According to DFT (LDA), a (110)-oriented ordered Zr₀.₂Ti₀.₈N surface [I4/mmm, tetragonal] (6.4 Å thin film) has a work function of 3.02 eV. According to PBE+D3(BJ), a neutral Ga vacancy (site 1 of 2) in InGa2AlO6 [R3] (40-atom cell) has a computed widest gap near the Fermi level of 2.486 eV and a computed gap between filled and empty levels of 0.000 eV.